* layered perovskite TiLaKO4: r2SCAN meta-GGA bulk elastic modulus 103 GPa
* Mg2Zn2In (P4/mbm): r2SCAN meta-GGA shortest Zn–Zn distance 2.46 Å, closest Zn–In contact distance 2.71 Å, closest Mg–Zn contact distance 2.88 Å
* SnIn2Au4Sb (Fmmm, #69): r2SCAN meta-GGA 400–700 nm absorption cross section per volume of a sphere in water in the small-particle limit 7.2 μm²/μm³, 700–1350 nm absorption cross section per volume of a sphere in water in the small-particle limit 2.1 μm²/μm³
* Y3IrO6 (R-3): r2SCAN meta-GGA E(VB) − E(VB−1) 0.01 eV
* 6H perovskite Os2Ba3NaO9: r2SCAN meta-GGA average Na Bader charge 0.88 e, average Ba Bader charge 1.63 e, average Os Bader charge 2.29 e, average O Bader charge -1.15 e
* PtB (I4/mmm, #139): r2SCAN meta-GGA ε″ (interband, 3 eV) 17, ε″ (interband, 5 eV) 9.8
* MnNaK2O4 (Fddd, #70): r2SCAN+U shifted to the HSE06 gap refractive index in the long-wavelength limit 1.77, electronic part of the relative permittivity (εel) 3.14, refractive index n (λ = 589 nm) 1.82, long-wavelength birefringence 0.017, double refraction for 589 nm light 0.019, constringence 22
* CrTl2KF6 (Fm-3m, #225): r2SCAN+U E_f -2.66 eV/atom
* YHg2 (P6/mmm): r2SCAN meta-GGA d ln M/d ln V -0.14, bulk modulus of elasticity 70.4 GPa
* C11H16O2 (P21, #4): r2SCAN+rVV10 shifted to the HSE06 gap photon energy hν at the 1 per micron onset of direct absorption 5.37 eV, calculated absorption edge offset above Eg 0.01 eV, photon energy hν at the 10 per micron onset of direct absorption 5.57 eV, absorption coefficient at 589 nm from direct transitions 0.00 per μm, ideal solar conversion efficiency of a 0.5 micron thick PV cell without phonon-assisted absorption 0.0 %
* MgMn2B2O6 (R-3, #148): r2SCAN+U ab-plane hole mass 3.1 m0, effective hole mass along the crystallographic c axis 22 m0
* Sn4Co4Sr3 (I-43m, #217): r2SCAN meta-GGA CIELAB lightness L* 75, a* 2, colour coordinate b* 2, C*ab 3